compound; space group; functional; remark; result
thiospinel CuTi2S4; -; r²SCAN+rVV10; with most of the surface rearranged; "elongation ratio of the Wulff shape 1; equilibrium morphology flatness 1; Wulff-shape surface energy Σγ_hkl A_hkl/ΣA_hkl 0.807 J m⁻²; formation energy of a 5 nm nanoparticle -1.260 eV per atom; Wulff shape sphericity Ψ 0.92"
Sc2Rh5ZnB2; P4/mbm; r2SCAN; -; "elongation ratio of the Wulff shape 1; equilibrium morphology flatness 1.01; relative area of the most exposed facet family in the Wulff construction 33 %; Wulff-shape surface energy Σγ_hkl A_hkl/ΣA_hkl 2.18 J m⁻²; formation energy of a 5 nm nanoparticle -0.665 eV per atom; Wulff shape sphericity Ψ 0.97"
Pd2S3; Cmcm; r²SCAN+rVV10; -; "elongation ratio of the Wulff shape 1.35; equilibrium morphology flatness 4.768; relative area of the most exposed facet family in the Wulff construction 68 %; Wulff-shape surface energy Σγ_hkl A_hkl/ΣA_hkl 0.39 J m⁻²; formation energy of a 5 nm nanoparticle -0.223 eV per atom; Wulff shape sphericity Ψ 0.60"
La2Cu3In5; Ibam; r2SCAN; -; "elongation ratio of the Wulff shape 1.06; equilibrium morphology flatness 1.009; relative area of the most exposed facet family in the Wulff construction 18 %; Wulff-shape surface energy Σγ_hkl A_hkl/ΣA_hkl 1.00 J m⁻²; formation energy of a 5 nm nanoparticle -0.258 eV per atom; Wulff shape sphericity Ψ 0.97"
NaZn2F6; P-31m; r2SCAN; -; "elongation ratio of the Wulff shape 1; equilibrium morphology flatness 1.31; Wulff-shape surface energy Σγ_hkl A_hkl/ΣA_hkl 0.34 J m⁻²; formation energy of a 5 nm nanoparticle -2.353 eV per atom; Wulff shape sphericity Ψ 0.89; A({0001})/A_total from the Wulff construction 5.7 %"
wolframite-type NiMoO4; P2/c; r²SCAN+U; -; "elongation ratio of the Wulff shape 1.197; equilibrium morphology flatness 1.16; relative area of the most exposed facet family in the Wulff construction 26 %; Wulff-shape surface energy Σγ_hkl A_hkl/ΣA_hkl 0.81 J m⁻²; formation energy of a 5 nm nanoparticle -1.673 eV per atom; Wulff shape sphericity Ψ 0.92"
Y4Ge3; I-43d; r2SCAN; -; "elongation ratio of the Wulff shape 1; equilibrium morphology flatness 1; Wulff-shape surface energy Σγ_hkl A_hkl/ΣA_hkl 1.297 J m⁻²; formation energy of a 5 nm nanoparticle -0.768 eV per atom; Wulff shape sphericity Ψ 0.98"
Ga8Ge; Fmmm; r²SCAN+rVV10; with most of the surface rearranged; "elongation ratio of the Wulff shape 1.03; equilibrium morphology flatness 1.097; relative area of the most exposed facet family in the Wulff construction 25 %; Wulff-shape surface energy Σγ_hkl A_hkl/ΣA_hkl 0.66 J m⁻²; formation energy of a 5 nm nanoparticle 0.215 eV per atom; Wulff shape sphericity Ψ 0.95"
Pd5Pt4; I4/mmm; r2SCAN; -; "elongation ratio of the Wulff shape 1.2; equilibrium morphology flatness 1; relative area of the most exposed facet family in the Wulff construction 48 %; Wulff-shape surface energy Σγ_hkl A_hkl/ΣA_hkl 1.618 J m⁻²; formation energy of a 5 nm nanoparticle 0.216 eV per atom; Wulff shape sphericity Ψ 0.92"
VTe3; Cmcm; r²SCAN+rVV10; with most of the surface rearranged; "elongation ratio of the Wulff shape 1.1; equilibrium morphology flatness 1.92; relative area of the most exposed facet family in the Wulff construction 34 %; Wulff-shape surface energy Σγ_hkl A_hkl/ΣA_hkl 0.34 J m⁻²; formation energy of a 5 nm nanoparticle -0.175 eV per atom; Wulff shape sphericity Ψ 0.87"
CaIr4Zn8; I4/mmm; r2SCAN; -; "elongation ratio of the Wulff shape 1.09; equilibrium morphology flatness 1; relative area of the most exposed facet family in the Wulff construction 26 %; Wulff-shape surface energy Σγ_hkl A_hkl/ΣA_hkl 1.54 J m⁻²; formation energy of a 5 nm nanoparticle -0.172 eV per atom; Wulff shape sphericity Ψ 0.96"
Tl2Ni3F8; C2/m; r²SCAN+U; -; "elongation ratio of the Wulff shape 1.1; equilibrium morphology flatness 4.72; relative area of the most exposed facet family in the Wulff construction 68 %; formation energy of a 5 nm nanoparticle -2.138 eV per atom"
Ti4SiN2; Cmcm; r2SCAN; -; "elongation ratio of the Wulff shape 1.24; equilibrium morphology flatness 1.012; relative area of the most exposed facet family in the Wulff construction 56 %; Wulff-shape surface energy Σγ_hkl A_hkl/ΣA_hkl 1.95 J m⁻²; formation energy of a 5 nm nanoparticle -1.234 eV per atom; Wulff shape sphericity Ψ 0.89"
Ba6AgP2; P-31m; r2SCAN; -; "elongation ratio of the Wulff shape 1; equilibrium morphology flatness 1.09; relative area of the most exposed facet family in the Wulff construction 46 %; Wulff-shape surface energy Σγ_hkl A_hkl/ΣA_hkl 0.35 J m⁻²; formation energy of a 5 nm nanoparticle -0.579 eV per atom; Wulff shape sphericity Ψ 0.92"
Y5GeS4; I4/m; r²SCAN+rVV10; -; "elongation ratio of the Wulff shape 1; equilibrium morphology flatness 1.013; Wulff-shape surface energy Σγ_hkl A_hkl/ΣA_hkl 0.90 J m⁻²; formation energy of a 5 nm nanoparticle -1.938 eV per atom; Wulff shape sphericity Ψ 0.82"
EuCu; Pnma; r²SCAN+rVV10; -; "elongation ratio of the Wulff shape 1.07; equilibrium morphology flatness 1.01; relative area of the most exposed facet family in the Wulff construction 19 %; Wulff-shape surface energy Σγ_hkl A_hkl/ΣA_hkl 0.936 J m⁻²; formation energy of a 5 nm nanoparticle 0.067 eV per atom; Wulff shape sphericity Ψ 0.96"
zircon-type YVO4; -; r²SCAN+U; -; "elongation ratio of the Wulff shape 1.72; equilibrium morphology flatness 1; relative area of the most exposed facet family in the Wulff construction 65 %; Wulff-shape surface energy Σγ_hkl A_hkl/ΣA_hkl 0.79 J m⁻²; formation energy of a 5 nm nanoparticle -3.129 eV per atom; Wulff shape sphericity Ψ 0.84"
Mg2In6Sn; P-1; r²SCAN+rVV10; -; "elongation ratio of the Wulff shape 1.07; equilibrium morphology flatness 1.036; relative area of the most exposed facet family in the Wulff construction 20 %; Wulff-shape surface energy Σγ_hkl A_hkl/ΣA_hkl 0.59 J m⁻²; formation energy of a 5 nm nanoparticle 0.069 eV per atom; Wulff shape sphericity Ψ 0.93"
TiWN2; Pnma; r2SCAN; -; "elongation ratio of the Wulff shape 1.1; equilibrium morphology flatness 1.01; relative area of the most exposed facet family in the Wulff construction 34 %; Wulff-shape surface energy Σγ_hkl A_hkl/ΣA_hkl 1.81 J m⁻²; formation energy of a 5 nm nanoparticle -0.879 eV per atom; Wulff shape sphericity Ψ 0.94"
Sr4In2N; I4_1/amd; r²SCAN+rVV10; -; "elongation ratio of the Wulff shape 1.13; equilibrium morphology flatness 1; relative area of the most exposed facet family in the Wulff construction 30 %; Wulff-shape surface energy Σγ_hkl A_hkl/ΣA_hkl 0.75 J m⁻²; formation energy of a 5 nm nanoparticle -0.497 eV per atom; Wulff shape sphericity Ψ 0.96"
Cu2ZnSnTe3Se; Cm; r²SCAN+rVV10; -; "elongation ratio of the Wulff shape 1.017; equilibrium morphology flatness 1.08; relative area of the most exposed facet family in the Wulff construction 20 %; Wulff-shape surface energy Σγ_hkl A_hkl/ΣA_hkl 0.50 J m⁻²; formation energy of a 5 nm nanoparticle -0.185 eV per atom; Wulff shape sphericity Ψ 0.95"
Zr2CdIn; Cmmm; r2SCAN; -; "elongation ratio of the Wulff shape 1.1; equilibrium morphology flatness 1.01; Wulff-shape surface energy Σγ_hkl A_hkl/ΣA_hkl 1.49 J m⁻²; formation energy of a 5 nm nanoparticle -0.046 eV per atom; Wulff shape sphericity Ψ 0.94"
WGeAs; C2/m; r²SCAN+rVV10; -; "elongation ratio of the Wulff shape 1.01; equilibrium morphology flatness 1.13; relative area of the most exposed facet family in the Wulff construction 17 %; Wulff-shape surface energy Σγ_hkl A_hkl/ΣA_hkl 1.832 J m⁻²; formation energy of a 5 nm nanoparticle 0.214 eV per atom; Wulff shape sphericity Ψ 0.94"
LaNb2O6; C2/m; r2SCAN; -; "elongation ratio of the Wulff shape 1.33; equilibrium morphology flatness 1.245; relative area of the most exposed facet family in the Wulff construction 31 %; Wulff-shape surface energy Σγ_hkl A_hkl/ΣA_hkl 0.75 J m⁻²; formation energy of a 5 nm nanoparticle -3.053 eV per atom"
Li5Hg2Sn; I4/mmm; r²SCAN+rVV10; -; "elongation ratio of the Wulff shape 1; equilibrium morphology flatness 1.02; relative area of the most exposed facet family in the Wulff construction 38 %; Wulff-shape surface energy Σγ_hkl A_hkl/ΣA_hkl 0.739 J m⁻²; formation energy of a 5 nm nanoparticle -0.298 eV per atom; Wulff shape sphericity Ψ 0.95"
chalcopyrite AuInTe2; -; r²SCAN+rVV10; -; "elongation ratio of the Wulff shape 1.29; equilibrium morphology flatness 1; Wulff-shape surface energy Σγ_hkl A_hkl/ΣA_hkl 0.33 J m⁻²; formation energy of a 5 nm nanoparticle -0.154 eV per atom; Wulff shape sphericity Ψ 0.915"
Tl2CeAg2Te4; C2/m; r²SCAN+rVV10; -; "elongation ratio of the Wulff shape 1.14; equilibrium morphology flatness 1.625; relative area of the most exposed facet family in the Wulff construction 34 %; Wulff-shape surface energy Σγ_hkl A_hkl/ΣA_hkl 0.40 J m⁻²; formation energy of a 5 nm nanoparticle -0.560 eV per atom; Wulff shape sphericity Ψ 0.87"
anosovite-type Ta3N5; -; r²SCAN+rVV10; -; "elongation ratio of the Wulff shape 1.052; equilibrium morphology flatness 1.06; relative area of the most exposed facet family in the Wulff construction 43 %; Wulff-shape surface energy Σγ_hkl A_hkl/ΣA_hkl 1.54 J m⁻²; formation energy of a 5 nm nanoparticle -1.149 eV per atom; Wulff shape sphericity Ψ 0.88"
Y2Zn5Al3; Ibam; r2SCAN; -; "elongation ratio of the Wulff shape 1.01; equilibrium morphology flatness 1.05; Wulff-shape surface energy Σγ_hkl A_hkl/ΣA_hkl 1.291 J m⁻²; formation energy of a 5 nm nanoparticle -0.231 eV per atom; Wulff shape sphericity Ψ 0.95"
Ca3SnTe4; P4/mmm; r²SCAN+rVV10; -; "elongation ratio of the Wulff shape 1; equilibrium morphology flatness 1.06; relative area of the most exposed facet family in the Wulff construction 58 %; Wulff-shape surface energy Σγ_hkl A_hkl/ΣA_hkl 0.416 J m⁻²; formation energy of a 5 nm nanoparticle -1.383 eV per atom; Wulff shape sphericity Ψ 0.82"
Sc3In2Se6; C2/m; r²SCAN+rVV10; -; "elongation ratio of the Wulff shape 1.01; equilibrium morphology flatness 2.86; relative area of the most exposed facet family in the Wulff construction 57 %; Wulff-shape surface energy Σγ_hkl A_hkl/ΣA_hkl 0.328 J m⁻²; formation energy of a 5 nm nanoparticle -1.373 eV per atom; Wulff shape sphericity Ψ 0.75"
ZrMoCr; Imma; r2SCAN; -; "elongation ratio of the Wulff shape 1.04; equilibrium morphology flatness 1.01; Wulff-shape surface energy Σγ_hkl A_hkl/ΣA_hkl 2.38 J m⁻²; formation energy of a 5 nm nanoparticle 0.323 eV per atom; Wulff shape sphericity Ψ 0.97"